Simulation summary

At the DFT-r2SCAN level, Be(OH)2 (P212121) shows a pressure derivative of the band gap of 84.5 meV/GPa, a calculated dE_g/d ln V of -4.73 eV, a calculated change in the smallest direct energy gap per unit volumetric strain of -4.73 eV and a bulk modulus B of 56.0 GPa.
According to DFT-r2SCAN, Sc3CuZn2 (Cmmm) has a ΔHf of -0.36 eV per atom.
At the DFT-r2SCAN level, AgCuRuF6 (P42nm) shows an energy above the ground-state hull of 77 meV/atom, a cohesive energy per atom of 3.68 eV per atom and a density of 5.24 g/cm3.
At the r2SCAN+rVV10 level, In6I5Br (C2/m) shows a ΔHf of -0.49 eV per atom.
At the r2SCAN+rVV10 level, Fr2EuAgBr6 (Fm-3m) shows a ΔHf of -1.69 eV per atom.
According to DFT-r2SCAN, Sr2Zn3Al2 (C2/m) has a Zn–Zn nearest-neighbor distance of 2.63 angstrom, a minimum zinc–aluminum bond distance d_min of 2.65 angstrom and a minimum strontium–zinc bond distance d_min of 3.19 angstrom.
According to r2SCAN+rVV10, TlNdSiS4 (P21/m) has a thallium 6s occupation number per atom of 1.9, a centroid of the occupied Tl 6s PDOS (E_VBM = 0) of -3.52 eV, a thallium 6p occupation number per atom of 0.8, a neodymium 5d occupation number per atom of 1.7, a silicon 3p occupation number per atom of 2.2 and a sulfur 3p occupation number per atom of 4.6.
As measured, Zn2VO4 (Fd-3m) has a density of 5200 kg/m³. According to r2SCAN+U, Zn2VO4 (P4122) has a density of 5.52 g/cm3.
At the DFT-r2SCAN level, Au8In2Sb (C2/m) shows an abs. cross section per particle volume (small sphere in water, 400–700 nm) of 15 μm²/μm³ and an abs. cross section per particle volume (small sphere in water, 700–1350 nm) of 3.1 μm²/μm³.
At the DFT-r2SCAN level, Pr2CBr (P63/mmc) shows an elastic tensor component C11 of 124 GPa, an elastic tensor component C12 of 43.0 GPa, an elastic tensor component C13 of 42.5 GPa, an elastic tensor component C33 of 118 GPa and an elastic tensor component C44 of 40.8 GPa.
At the DFT-r2SCAN level, Cu3AuF8 (P-1) shows a calculated band gap Eg of 1.07 eV.
According to DFT-r2SCAN, dichromium boride (Cr2B) (C2/m) has an interband contribution to ε2 at 0.5 eV of 89, an interband contribution to ε2 at 0.75 eV of 63, an interband contribution to ε2 at 1 eV of 42, an interband contribution to ε2 at 1.25 eV of 31, an interband contribution to ε2 at 1.5 eV of 32 and an interband contribution to ε2 at 2 eV of 32.
According to DFT-r2SCAN, SrBePaN3 (P21/m) has a ⟨q_Bader⟩(Sr) of 1.51 e, a ⟨q_Bader⟩(Be) of 1.70 e, a ⟨q_Bader⟩(Pa) of 2.53 e and a ⟨q_Bader⟩(N) of -1.91 e.
According to r2SCAN shifted to the HSE06 gap + SOC, YBi(BO3)2 (R-3) has a n⊥c (λ = 589 nm) of 2.04 and an index of refraction along c at a wavelength of 589 nm of 1.96.
At the DFT-r2SCAN level, Ti2Pt3Zn (C2/m) shows a B0 of 210 GPa.
According to DFT-r2SCAN, Mg2SiS4 (I-42m) has an average Bader volume of Mg of 6.5 Å^3, an average Bader volume of Si of 5.7 Å^3 and an average Bader volume of S of 36.3 Å^3.
According to r2SCAN+rVV10, Tl2LaBiSe4 (P2/m) has a me* (DOS) of 0.29 m_e, a conduction band effective density of states Nc at 300 K of 4e+18 cm⁻³, an energy separation to the next conduction band of 0.28 eV, a mh* of 0.41 m_e, a DOS effective mass m*_DOS (holes) of 0.40 m_e and a NV (300 K) of 6.3e+18 cm⁻³.
At the r2SCAN+U shifted to the HSE06 gap level, V2Sb(PO4)3 (C2/c) shows a zero-frequency electronic refractive index of 1.83, a high-frequency relative permittivity of 3.36, a refractive index at 589 nm of 1.87, a long-wavelength birefringence of 0.116, a Δn at 589 nm of 0.125 and an Abbe no. of 26.
According to DFT-r2SCAN, CuGaTiSe3 (Cmcm) has an average Bader volume of Ga of 20.1 Å^3, an average Bader volume of Cu of 12.5 Å^3, an average Bader volume of Ti of 10.1 Å^3 and an average Bader volume of Se of 26.5 Å^3.
At the r2SCAN+rVV10 level, AuAs3Te4 (I4/mmm) shows a colour parameter L* of 95, an a* (CIELAB colour) of 0.00, a colour coordinate b* of 0.00 and a metric chroma C*ab of 0.00.
According to r2SCAN+U, NaMn(SO4)2 (P-1) has a magnetization M of 0.33 Bohr magnetons per atom.
At the DFT-r2SCAN level, ScRu3Ga4 (Pmma) shows a worst-axis ρ0λ of 19.4 ×10⁻¹⁶ Ω m².
According to r2SCAN+rVV10, Na3TmBr6 (C2) has an electron eff. mass (15° off the (100) normal) of 1.4 m_e, an effective electron mass in the b direction of 1.6 m_e and an electron effective mass at 15° from the c axis of 1.8 m_e.
At the DFT-r2SCAN level, LiCuTe (P4/nmm) shows a ΔHf of -0.60 eV per atom.